[harmonic transition-state theory on rev-vdW-DF2] reaction Co(acac)* + H* → Co* + Hacac* on Co(0001), Hacac: acetylacetone (enol), acac: acetylacetonate (remark: this method missed its lab check on barriers; only an estimate, as no saddle converged): log10 of the forward rate constant in s⁻¹ (200 °C, per site at unit coverages) = -2.7, log10 of the forward rate constant in s⁻¹ (300 °C, per site at unit coverages) = 0.0, log10 of the forward rate constant in s⁻¹ (400 °C, per site at unit coverages) = 2.0, log10 of the backward rate constant in s⁻¹ (300 °C, per site at unit coverages) = 8.3
[harmonic transition-state theory on optB88-vdW//rev-vdW-DF2] the reaction Rh(acac)(CO)2* → Rh(CH3C(O)CHC(CH2)O)(CO)2* + H* on Rh(111) precovered with 10.2 Si per nm², 1.57 nm² cell, acac: acetylacetonate (remark: the same calculation in rev-vdW-DF2 missed its lab check on clean surfaces' barriers; may be too fast, as any rise to the separated fragments isn't counted): log10 of the forward rate constant in s⁻¹ (200 °C) = 2.5, log10 of the forward rate constant in s⁻¹ (300 °C) = 4.2, log10 of the forward rate constant in s⁻¹ (400 °C) = 5.5, log10 of the reaction probability per collision from the gas (300 °C) = 0.0
[harmonic transition-state theory on RPBE//rev-vdW-DF2] fragmentation of adsorbed C2H5 into CH3 and CH2 adspecies on Si-terminated TiSi2(111), Strukturbericht C54: log10 of the forward rate constant in s⁻¹ (200 °C) = -7.2, log10 of the forward rate constant in s⁻¹ (300 °C) = -3.6, log10 of the forward rate constant in s⁻¹ (400 °C) = -1.0, log10 of the backward rate constant in s⁻¹ (300 °C, per site at unit coverages) = 0.0
[harmonic transition-state theory on optB88-vdW//rev-vdW-DF2] the reaction N(CH3)2* + NH3* → HN(CH3)2* + NH2* on N/Ti-terminated TiN(100) (remark: the same calculation in rev-vdW-DF2 missed its lab check on barriers; a lower minimum lies just before the saddle): log10 of the forward rate constant in s⁻¹ (200 °C, per site at unit coverages) = 11.0, log10 of the forward rate constant in s⁻¹ (300 °C, per site at unit coverages) = 11.3, log10 of the forward rate constant in s⁻¹ (400 °C, per site at unit coverages) = 11.6
[harmonic transition-state theory on r2SCAN+rVV10//rev-vdW-DF2] reaction H2* → 2 H* on Si-terminated tetragonal MoSi2(112) precovered with 16.9 Si per nm², 1.24 nm² cell (remark: the same calculation in rev-vdW-DF2 missed its lab check on clean surfaces' barriers; the surface itself rearranges; the layer rearranges into a lower form than its reference; the layer has a lower arrangement that the search missed; counts from the reactant's rearranged layer): log10 of the forward rate constant in s⁻¹ (200 °C) = 3.5, log10 of the forward rate constant in s⁻¹ (300 °C) = 4.7, log10 of the forward rate constant in s⁻¹ (400 °C) = 5.5, log10 of the backward rate constant in s⁻¹ (300 °C, per site at unit coverages) = -6.5
[harmonic transition-state theory on r2SCAN+rVV10//rev-vdW-DF2] conversion of Ta(CH3CH(CH2)CH3)(CH3)3Cl to Ta(CH3C(CH2)CH3)(CH3)3Cl + H (all species adsorbed) on the Al termination of Al3Ta(110) (remark: the same calculation in rev-vdW-DF2 missed its lab check on barriers; further bonds break past the saddle): log10 of the forward rate constant in s⁻¹ (200 °C) = 3.1, log10 of the forward rate constant in s⁻¹ (300 °C) = 4.9, log10 of the forward rate constant in s⁻¹ (400 °C) = 6.2, log10 of the backward rate constant in s⁻¹ (300 °C, per site at unit coverages) = 10.4
[harmonic transition-state theory on r2SCAN+rVV10//rev-vdW-DF2] reaction Co(Me-amd)2* → Co(CH3NC(CH2)NCH3)(Me-amd)* + H* on Si-terminated CoSi2(111), Me-amd: N,N'-dimethylacetamidinate (remark: the same calculation in rev-vdW-DF2 missed its lab check on barriers; may be bound too weakly, as this method favours another spin): log10 of the forward rate constant in s⁻¹ (200 °C) = 8.1, log10 of the forward rate constant in s⁻¹ (300 °C) = 8.9, log10 of the forward rate constant in s⁻¹ (400 °C) = 9.4, log10 of the backward rate constant in s⁻¹ (300 °C, per site at unit coverages) = 5.3, log10 of the reaction probability per collision from the gas (300 °C) = 0.0
[harmonic transition-state theory on r2SCAN+rVV10//rev-vdW-DF2] WO2F* → WO2* + F* on W(110) (remark: the same calculation in rev-vdW-DF2 missed its lab check on barriers): log10 of the forward rate constant in s⁻¹ (200 °C) = -1.4, log10 of the forward rate constant in s⁻¹ (300 °C) = 1.0, log10 of the forward rate constant in s⁻¹ (400 °C) = 2.7, log10 of the backward rate constant in s⁻¹ (300 °C, per site at unit coverages) = 2.7